DFT results

We ran r2SCAN on InGaZnO4 (R3m) with Ti on 6.25% of the Ga sites (7.7×10²⁰ cm⁻³) (crystal with Ga and Zn in separate layers, periodic array of neutral dopants, at the undoped r2SCAN lattice, site symmetry 3m) (remark: not checked against measurements) and found that its mean radius R_1 of the first coordination shell of Ti is 1.905 angstrom, its distance from Ti to its closest neighboring atom is 1.866 angstrom, its longest Ti nearest-neighbor bond length is 1.977 angstrom, its Ti displacement from the substitutional site is 0.01 angstrom and its average nearest-neighbor distance of the replaced atom in the undoped crystal is 1.932 angstrom.